r2SCAN+rVV10 predicts that the (001) facet of C₁₂H₈FeN₁₀ (C2/m) (H-terminated, with N beneath) has a surface energy γ of 0.14 J/m2.
r2SCAN with HSE06 band edges predicts that interstitial Ba in Ba2CaF6 (Immm) (remark: further charges may be stable) has a number of unpaired electrons in the +2 charge state of 0.00, a number of unpaired electrons in the +1 charge state of 1 and a number of unpaired electrons in the 0 charge state of 2.
r2SCAN with HSE06 band edges gives Al on Ti's site in Ca2Ti3O8 (C2/m) (site 2a at 0 0 0) (remark: further charges may be stable) an acceptor ionization energy (0/−) of 1.01 eV and an E_CBM - E(0/−) of 3.41 eV.
r2SCAN+rVV10 with HSE06 band edges gives a Teᵢ center in NaPrTe₂ (Fd3̄m) (in the growth that favours it most) a formation energy at the VBM for charge state +2 of 1.19 eV, a formation energy at the VBM for charge state +1 of 1.74 eV and a formation energy at the VBM for charge state 0 of 2.02 eV.
r2SCAN+rVV10 predicts that Ga at infinite dilution in hexagonal Sb₂Te (P3̄m1) (remark: it replaces Sb) has an enthalpy of solution at saturation of 0.35 eV and a volume change of -14.0 Å³ per solute atom.
r2SCAN gives a randomly mixed alloy of TaTiAlC (P6₃/mmc) an average volume per atom of 14.0 Å³ per atom.
r2SCAN+rVV10 with HSE06 band edges gives a N_{Se} center in W₃Se₄S₂ (P6̄m2) (site 2g at 0 0 0.4, in the growth that favours it most) (remark: further charges may be stable; The perfect crystal gains by a distortion that a defect or a carrier set off in another calculation, so it is probably unstable at 0 K, and these numbers are for the undistorted form) a formation energy at the VBM for charge state 0 of 1.32 eV and a formation energy at the VBM for charge state -1 of 2.03 eV.
r2SCAN predicts that smithsonite (zinc(II) carbonate) has an enthalpy of formation of -1.57 eV/atom. Experiment gives ZnCO3 (R-3c) a formation enthalpy of -812.78 kJ/mol (298.15 K).